{"compound": "ZrOs", "space_group": "Pm-3m", "system": "r2SCAN structure", "method": "r2SCAN with spin–orbit coupling", "areal ballistic conductance for transport normal to the (001) plane [×10¹⁵ S/m²]": 0.354, "areal ballistic conductance for transport normal to the (110) plane [×10¹⁵ S/m²]": 0.351, "areal ballistic conductance for transport normal to the (111) plane [×10¹⁵ S/m²]": 0.353}
{"compound": "B19 MoPt", "method": "HSE06", "remark": "not checked against measurements", "areal ballistic conductance for transport normal to the (001) plane [×10¹⁵ S/m²]": 0.366, "areal ballistic conductance for transport normal to the (100) plane [×10¹⁵ S/m²]": 0.677, "areal ballistic conductance for transport normal to the (010) plane [×10¹⁵ S/m²]": 0.777, "areal ballistic conductance for transport normal to the (110) plane [×10¹⁵ S/m²]": 0.825, "areal ballistic conductance for transport normal to the (101) plane [×10¹⁵ S/m²]": 0.576, "areal ballistic conductance for transport normal to the (011) plane [×10¹⁵ S/m²]": 0.728}
{"compound": "lutetium dodecaboride", "space_group": "Fm3̄m", "system": "relaxed using the r2SCAN functional", "method": "GGA-PBEsol", "areal ballistic conductance for transport normal to the (001) plane [×10¹⁵ S/m²]": 0.362, "areal ballistic conductance for transport normal to the (110) plane [×10¹⁵ S/m²]": 0.414, "areal ballistic conductance for transport normal to the (111) plane [×10¹⁵ S/m²]": 0.425}
{"compound": "CrB-type CaSi", "space_group": "Cmcm", "method": "r2SCAN with spin–orbit coupling", "remark": "not checked against measurements", "areal ballistic conductance for transport normal to the (001) plane [×10¹⁵ S/m²]": 0.302, "areal ballistic conductance for transport normal to the (100) plane [×10¹⁵ S/m²]": 0.229, "areal ballistic conductance for transport normal to the (010) plane [×10¹⁵ S/m²]": 0.160, "areal ballistic conductance for transport normal to the (110) plane [×10¹⁵ S/m²]": 0.228, "areal ballistic conductance for transport normal to the (101) plane [×10¹⁵ S/m²]": 0.279, "areal ballistic conductance for transport normal to the (011) plane [×10¹⁵ S/m²]": 0.289}
{"compound": "Y2Ni2Ga", "space_group": "Immm", "system": "r2SCAN structure, axes a < b < c", "method": "LAK", "areal ballistic conductance for transport normal to the (001) plane [×10¹⁵ S/m²]": 0.499, "areal ballistic conductance for transport normal to the (100) plane [×10¹⁵ S/m²]": 0.594, "areal ballistic conductance for transport normal to the (010) plane [×10¹⁵ S/m²]": 0.322, "areal ballistic conductance for transport normal to the (110) plane [×10¹⁵ S/m²]": 0.535, "areal ballistic conductance for transport normal to the (101) plane [×10¹⁵ S/m²]": 0.613, "areal ballistic conductance for transport normal to the (011) plane [×10¹⁵ S/m²]": 0.382}
{"compound": "YRuGa₃", "space_group": "Pm3̄m", "system": "relaxed using the r2SCAN functional", "method": "LAK", "areal ballistic conductance for transport normal to the (001) plane [×10¹⁵ S/m²]": 0.355, "areal ballistic conductance for transport normal to the (110) plane [×10¹⁵ S/m²]": 0.332, "areal ballistic conductance for transport normal to the (111) plane [×10¹⁵ S/m²]": 0.327}
{"compound": "ZrTi₂Ni₉", "space_group": "R3̄m", "system": "relaxed using the r2SCAN functional", "method": "LAK", "areal ballistic conductance for transport normal to the (0001) plane [×10¹⁵ S/m²]": 0.187, "areal ballistic conductance for transport normal to the (101̄0) plane [×10¹⁵ S/m²]": 0.112, "areal ballistic conductance for transport normal to the (112̄0) plane [×10¹⁵ S/m²]": 0.110, "areal ballistic conductance for transport normal to the (101̄1) plane [×10¹⁵ S/m²]": 0.118}
{"compound": "Hf₅Pd₉P₇", "space_group": "Amm2", "system": "structure optimized with r2SCAN, axes chosen so that b > c > a", "method": "r²SCAN", "areal ballistic conductance for transport normal to the (111) plane [×10¹⁵ S/m²]": 0.160}
{"compound": "Ca₂Pd₂Ge", "space_group": "Fdd2", "system": "r2SCAN-optimized geometry with lattice parameters c < a < b", "method": "GGA-PBEsol", "areal ballistic conductance for transport normal to the (111) plane [×10¹⁵ S/m²]": 0.135}
{"compound": "VRh₃", "space_group": "Pm3̄m", "system": "relaxed using the r2SCAN functional", "method": "r2SCAN with spin–orbit coupling", "areal ballistic conductance for transport normal to the (001) plane [×10¹⁵ S/m²]": 0.836, "areal ballistic conductance for transport normal to the (110) plane [×10¹⁵ S/m²]": 0.778, "areal ballistic conductance for transport normal to the (111) plane [×10¹⁵ S/m²]": 0.796}
{"compound": "LaAuAl", "space_group": "Pnma", "system": "r2SCAN-relaxed structure, b < c < a", "method": "GGA-PBEsol", "areal ballistic conductance for transport normal to the (001) plane [×10¹⁵ S/m²]": 0.372, "areal ballistic conductance for transport normal to the (100) plane [×10¹⁵ S/m²]": 0.421, "areal ballistic conductance for transport normal to the (010) plane [×10¹⁵ S/m²]": 0.439, "areal ballistic conductance for transport normal to the (110) plane [×10¹⁵ S/m²]": 0.435, "areal ballistic conductance for transport normal to the (101) plane [×10¹⁵ S/m²]": 0.415, "areal ballistic conductance for transport normal to the (011) plane [×10¹⁵ S/m²]": 0.420}
{"compound": "Bi₂Ta₃S₆", "space_group": "P6₃/mcm", "system": "relaxed using the r2SCAN functional", "method": "r2SCAN with spin–orbit coupling", "areal ballistic conductance for transport normal to the (0001) plane [×10¹⁵ S/m²]": 0.105, "areal ballistic conductance for transport normal to the (101̄0) plane [×10¹⁵ S/m²]": 0.194, "areal ballistic conductance for transport normal to the (112̄0) plane [×10¹⁵ S/m²]": 0.198, "areal ballistic conductance for transport normal to the (101̄1) plane [×10¹⁵ S/m²]": 0.193}
{"compound": "SrMg2Pd", "space_group": "Cmcm", "system": "r2SCAN structure, axes a < c < b", "method": "HSE06", "areal ballistic conductance for transport normal to the (001) plane [×10¹⁵ S/m²]": 0.572, "areal ballistic conductance for transport normal to the (100) plane [×10¹⁵ S/m²]": 0.455, "areal ballistic conductance for transport normal to the (010) plane [×10¹⁵ S/m²]": 0.305, "areal ballistic conductance for transport normal to the (110) plane [×10¹⁵ S/m²]": 0.464, "areal ballistic conductance for transport normal to the (101) plane [×10¹⁵ S/m²]": 0.514, "areal ballistic conductance for transport normal to the (011) plane [×10¹⁵ S/m²]": 0.517}
{"compound": "Heusler Pd₂HfAl", "space_group": "Fm3̄m", "method": "r2SCAN with spin–orbit coupling", "remark": "not checked against measurements; the lattice has imaginary phonons at 295 K in one or more functionals", "areal ballistic conductance for transport normal to the (001) plane [×10¹⁵ S/m²]": 0.571, "areal ballistic conductance for transport normal to the (110) plane [×10¹⁵ S/m²]": 0.648, "areal ballistic conductance for transport normal to the (111) plane [×10¹⁵ S/m²]": 0.696, "orientation-averaged ballistic conductance per unit area [×10¹⁵ S/m²]": 0.647}
{"compound": "Ti₃Pt₅", "space_group": "Ibam", "system": "structure optimized with r2SCAN, axes chosen so that b > c > a", "method": "GGA-PBEsol", "areal ballistic conductance for transport normal to the (111) plane [×10¹⁵ S/m²]": 0.382}
{"compound": "BaCd₂", "space_group": "Imma", "system": "r²SCAN geometry, a < b < c setting", "method": "HSE06", "areal ballistic conductance for transport normal to the (001) plane [×10¹⁵ S/m²]": 0.238, "areal ballistic conductance for transport normal to the (100) plane [×10¹⁵ S/m²]": 0.279, "areal ballistic conductance for transport normal to the (010) plane [×10¹⁵ S/m²]": 0.245, "areal ballistic conductance for transport normal to the (110) plane [×10¹⁵ S/m²]": 0.278, "areal ballistic conductance for transport normal to the (101) plane [×10¹⁵ S/m²]": 0.266, "areal ballistic conductance for transport normal to the (011) plane [×10¹⁵ S/m²]": 0.252}